DFT results

compound	symmetry	case	theory	remark	result
CHF3 adsorbate on the (110) face of fluorinated rutile TiO2, 5.2 terminal F/nm² and 5.2 bridging F/nm²	-	0.87 intact molecules per nm²	r2SCAN+rVV10	not checked against measurements; depends on the slab's thickness; the surface is metastable, as it has a lower form	binding energy to the surface (negative if bound) -0.27 eV
cubic niobium	#229	Cu dissolved	r²SCAN	this method missed its lab check	activation energy for interstitial diffusion at equilibrium, referenced to the most stable site 2.36 eV
gas-phase reaction SiBr4 → SiBr3 + Br	-	-	ωB97M-V//PBE0-D3(BJ)	-	bond strength as the dissociation enthalpy at T = 298 K 362.1 kJ/mol; ΔGr at 298 K and 1 bar 316 kJ/mol; ΔGr at 500 K and 1 bar 284 kJ/mol; ΔGr at 700 K and 1 bar 253 kJ/mol
the gas-phase dissociative ionization e⁻ + TeHF → TeF⁺ + H + 2 e⁻	-	-	PBE0-D3(BJ)//ωB97X-D3(BJ)	not checked against measurements	thermochemical threshold at 0 K 11.71 eV
an isolated pair of neutral Zn and Hg atoms	-	lowest electronic state found, the interaction energy over the bare nuclei's repulsion	scalar-relativistic r2SCAN	not checked against measurements	screening function at an interatomic distance of 0.35 Å 0.0847; screening function at an interatomic distance of 0.4 Å 0.0662; screening function at an interatomic distance of 0.45 Å 0.0526; screening function at an interatomic distance of 0.5 Å 0.0420; screening function at an interatomic distance of 0.6 Å 0.0265; screening function at an interatomic distance of 0.7 Å 0.0172
two-atom system of uncharged C and Ti in free space	-	collision: head-on, energy: CM frame, electronic state: lowest found	scalar-relativistic CCSD(T)	not checked against measurements	minimum internuclear distance at a collision energy of 1000 eV 0.3263 Å; minimum internuclear distance at a collision energy of 3000 eV 0.1985 Å
interstitial H near the a-Al2O3/a-InGa3Zn2O8 interface	-	within amorphous InGa3Zn2O8, 5.5 Å off interface 2, attached to 1 O in charge state q = +1, to 2 Ga in charge state q = -1	HSE06	one site in one model; a metastable level; this method missed its lab check	(0/-1) charge transition level above the VBM of amorphous InGa3Zn2O8 1.56 eV; trap depth below the conduction band of amorphous InGa3Zn2O8, 0/-1 transition 1.30 eV; (0/-1) charge transition level above the VBM of amorphous Al2O3 1.15 eV; trap depth below the conduction band of amorphous Al2O3, 0/-1 transition 4.29 eV
Ag in place of one Rh atom in the top plane of the Rh(100) surface	-	-	rev-vdW-DF2	-	height of Ag relative to the top atomic plane of the clean surface 0.36 Å; shift of Ag from its lattice site 0.36 Å; r(Ag–nearest Rh) 2.78 Å; QTAIM charge of Ag 0.03 e; maximum host-atom displacement 0.06 Å
amorphous HfO2 with 6.7 OH per nm², after replacing 6.7 OH per nm² by Br	-	1.20 nm² cell	r2SCAN+rVV10	a rebuilt layer, which a real surface needn't reach; one patch of a glass that a learned potential made	vacuum-level shift ΔE_vac from the unmodified surface, with the slab-interior potential as reference 2.09 eV
4H-silicon carbide	-	vanadium replacing carbon, polytype 4H, site C(k), defect charge +3, V relaxed off-site (akin to interstitial + adjacent vacancy), scattering by free carriers excluded, direction-averaged	PBEsol (partly with r2SCAN force constants) + T-matrix and Boltzmann transport	the same calculation in r2SCAN missed its lab check on dopants that give free carriers; the defect's scattering is probably a little low; rough, as it's largely extrapolated to long waves; from a small supercell, whose images affect the defect strongly	κ_lat(300 K) at a defect concentration of 1×10²¹ cm⁻³ 49.9 W/mK
gas-phase reaction Mg(OiPr)2 → Mg(OH)(OiPr) + propene	-	-	transition-state theory on r2SCAN-D4//PBE0-D3(BJ)	not checked against measurements	decadic logarithm of k∞ in s⁻¹ at a temperature of 200 °C -14.4; decadic logarithm of k∞ in s⁻¹ at a temperature of 300 °C -9.5; decadic logarithm of k∞ in s⁻¹ at a temperature of 400 °C -6.1
SiBr2I⁻ formation by electron attachment to gas-phase SiClBr2I with loss of a neutral chlorine atom	-	-	r2SCAN-D4//ωB97X-D3(BJ)	not checked against measurements	thermochemical threshold at 0 K 1.32 eV
a Ga dangling bond (backed by three N) with added O near the interface of SiO2 on the polar faces of GaN	-	0.6 Å into the GaN from interface 1, the Ga face, (0001), of GaN against SiO2	HISS	one site in one model; the site was built around H, so may be tight; a lower structure may be missing; the passivant also bonds to other atoms; not checked against measurements	passivation energy referenced to molecular O2 (negative = exothermic, EF at mid-gap of GaN) -0.76 eV; passivation reaction energy (negative if exothermic) from H2O, releasing H2 (Fermi level at mid-gap of GaN) 2.00 eV
shorted FeCAP made of (001)-oriented Pca21 Hf0.5Zr0.5O2 and Mo(110) electrodes	-	8 cation planes thick, ordered alloy, bcc Mo strained to fit the film, abrupt single-domain model, polarization counted from cubic fluorite, with La in place of all the outermost cations and 1/2 O removed for each outermost cation at its top interface, polarized toward the top interface, at the interface that the polarization points toward	r2SCAN+rVV10	not checked against measurements; the film reconstructed here	film–electrode spacing, measured from the outermost cations to the first electrode plane 2.88 Å; first-layer buckling of the electrode 0.31 Å; QTAIM charge per unit area on the closer half of the electrode -1.02 e/nm²; average Bader charge of the film's outermost O atoms -1.29 e; z(outermost O) − z(outermost cations) in the film (z pointing outward) 1.30 Å
amorphous NiSi (a-NiSi)	-	melt-and-quench method	LDA on PBEsol geometries	a learned potential made the glass	g(EF) 0.34 states/(eV atom); energy above the Pnma crystal 0.175 eV/atom
a-Al2O3 (7.2 OH/nm²)	-	Si atom (bonded to N and 3 C) of intact adsorbed SiMe3(NMe2), surface concentration Γ = 0.90 nm⁻²	HSE06 ΔSCF on r2SCAN+rVV10 geometries	its lab check passed, but had no case like this; one small patch, and a learned potential made the glass; the surface is metastable, as it has a lower form	BE(Si 2p3/2) relative to E_vac of the surface prior to adsorption (single-line experimental calibration) 106.37 eV
hexagonal ScPtIn	#189	r2SCAN-optimized geometry	PBEsol	-	product of bulk resistivity and electron mean free path for current along a, with constant mean free path 21.6 ×10⁻¹⁶ Ω m²; resistivity–mean free path product for transport along c, constant-λ approximation 9.33 ×10⁻¹⁶ Ω m²; ρ×λ figure of merit (constant mean free path, from the isotropic average of the conductivity tensor) 15.0 ×10⁻¹⁶ Ω m²
bare tungsten(110)	-	reaction Mo(C6H6)2 → C12H11Mo* + H* (by C-H scission) at a full inhibitor layer of (dimethylamino)trimethylsilane (bound by SiMe3(NMe2) → SiC5H14N* + ½ H2; 2.0 per nm²), less one molecule per cell,, 1.48 nm² supercell, gas pressure 10 Pa	transition-state theory on r2SCAN+rVV10	not checked against measurements; with estimated vibrations	activation energy of the reaction from the adsorbed state, from the local Arrhenius slope at 250 °C 0.10 eV; log₁₀ of the Arrhenius prefactor for the surface reaction starting from the adsorbed state, in s⁻¹, at 250 °C 13.1; common logarithm of the forward reaction rate coefficient (per second, from the adsorbed state) at 250 °C 12.1; log10(k_−1/s⁻¹) for the reverse step at 250 °C 7.9
beta-Ga2O3	C2/m	interstitial O next to interstitial O, charge +2, at a 3-fold site of O, C1 symmetry, local vibrational mode: the 2nd highest of 2, shared by the defect's O and O	PBEsol at r2SCAN's lattice	its lab check passed, but had no case like this	harmonic frequency ω 889 1/cm
two-atom system of uncharged Rb and Sr in free space	-	lowest electronic state obtained, classical binary collision, repulsive part of the potential only, energy in the centre-of-mass frame	scalar-relativistic Hartree-Fock	not checked against measurements	MTCS at 100 eV 5.52 Å²; MTCS at 300 eV 3.17 Å²; MTCS at 1000 eV 1.58 Å²; MTCS at 3000 eV 0.824 Å²
bare WC(0001), ending in W	-	reaction aniline → C6H6N* + H* (by C-H scission), 0.88 nm² supercell, gas pressure 10 Pa	transition-state theory on optB88-vdW//r2SCAN+rVV10	r2SCAN+rVV10 missed its lab check on sticking probabilities; assumes that the H is carried off; with estimated vibrations	log10 of the site-normalized net reaction rate in s⁻¹ at 150 °C, with competing channels neglected -0.4; log10 of the site-normalized net reaction rate in s⁻¹ at 250 °C, with competing channels neglected 2.2; log10 of the site-normalized net reaction rate in s⁻¹ at 350 °C, with competing channels neglected 3.9; log10 of the site-normalized net reaction rate in s⁻¹ at 450 °C, with competing channels neglected 4.3
gas-phase reaction Ta(SiH3)Cl4 → TaCl4 + SiH3	-	-	a collision-limit estimate on ωB97M-V//PBE0-D3(BJ)	not checked against measurements	log10 of an upper bound on the high-pressure rate constant in s⁻¹ at 200 °C -2.0; log10 of an upper bound on the high-pressure rate constant in s⁻¹ at 300 °C 1.4; log10 of an upper bound on the high-pressure rate constant in s⁻¹ at 400 °C 3.8
the reaction CH3CH* → CH2CH* + H* on Ni-terminated δ-Ni2Si(100) (axes b < a < c)	-	-	rev-vdW-DF2	-	breaking C-H bond distance at the TS 1.66 Å; imaginary frequency of the transition state (magnitude, rigid slab) 754 1/cm; net charge on the adsorbate at the saddle point (Bader partitioning) -0.80 e; zero-point energy correction to the forward activation energy -0.12 eV
reaction Ru(EtCp)(dmpd)* + O* → Ru(cyclo[C(CHCH3)CHCHCHCH])(dmpd)* + OH* on Ru(0001) precovered with 7.5 O per nm²	-	1.59 nm² cell, dmpd: 2,4-dimethylpentadienyl	harmonic transition-state theory on r2SCAN+rVV10//rev-vdW-DF2	the same calculation in rev-vdW-DF2 missed its lab check on clean surfaces' barriers; the barrier may be too high, as the path starts above the reactants' lowest state; may be too fast, as any rise to the separated fragments isn't counted	lg(kf/s⁻¹) at 200 °C, site-normalised, unit coverages -2.7; lg(kf/s⁻¹) at 300 °C, site-normalised, unit coverages 0.2; lg(kf/s⁻¹) at 400 °C, site-normalised, unit coverages 2.3